MS2 run on monoclinic NbW2S6 (Cm) (remark: doubtful: it includes the strain energy of another functional's geometry) finished: energy of formation = -0.89 eV/atom
PET-OMat-S (machine-learned potential) run on tetragonal U2Fe2Sn (P4/mbm) finished: energy of formation = -0.17 eV/atom
PET-OMAD-S (machine-learned potential) run on orthorhombic V2Pd (Cmmm) finished: energy of formation = -0.08 eV/atom
r2SCAN run on tetragonal Mo3Pd2 (I4/mmm) finished: energy of formation = 0.07 eV/atom
r2SCAN run on hexagonal TiZr8 (P6/mmm) finished: energy of formation = 0.02 eV/atom
r2SCAN run on tetragonal Na3Mg4Y (P4/mmm) finished: energy of formation = 0.09 eV/atom
PBEsol run on MnTaMoIr (P-43m) finished: energy of formation = -0.17 eV/atom
PBEsol run on monoclinic Ti2CdI4 (C2/m) finished: energy of formation = -0.71 eV/atom